First-principles data

crystal; space group; theory; result
C18H21N; P-1, triclinic; r2SCAN+rVV10; "mean Bader basin volume (C) 8.9 Å³; mean Bader basin volume (H) 6.7 Å³; mean Bader basin volume (N) 24.7 Å³"
CsAgTcCl6; P-31c; HSE06; theoretical least direct gap 2.62 eV
KFe2O4(O2); P-1, triclinic; r2SCAN+U; "energy above hull 171 meV/atom; density 3.65 g/cm³"
La3Mg3Pt2Au; P-62m; r2SCAN; bulk modulus 72 GPa